Calculated properties

Ga5AlN4As2 (Cm)
functional: DFT-LDA
N(E) within ~0.4 eV of EF: 0.097 states/eV per atom

Co3AgAu2Sb6 (R-3)
functional: r2SCAN+rVV10
N(E) within ~0.4 eV of EF: 0.604 states/eV per atom

ZrCoSi (Pnma)
functional: AM05
N(E) within ~0.4 eV of EF: 0.713 states/eV per atom

La2Zn3Si (Fmmm)
functional: HISS
N(E) within ~0.4 eV of EF: 0.556 states/eV per atom

YMnRh2 (Pmmm)
functional: r2SCAN meta-GGA
N(E) within ~0.4 eV of EF: 0.430 states/eV per atom
max. atomic spin moment ms: 4.093 μ_B

Mn3Pt (P-4m2)
functional: PBEsol+SOC
N(E) within ~0.4 eV of EF: 1.094 states/eV per atom
max. atomic spin moment ms: 2.570 μ_B
magnitude of the largest atomic orbital magnetic moment: 0.051 μ_B
experiment: Mn3Pt (phase not stated): ordered moment = 3 μB (for Mn, 77 K, atomically ordered)

LaCuO3 (R-3c)
functional: GGA-PBEsol
N(E) within ~0.4 eV of EF: 0.261 states/eV per atom

PtTiNb2S8 (P3m1), at 4.5 GPa
functional: SG4
N(E) within ~0.4 eV of EF: 0.382 states/eV per atom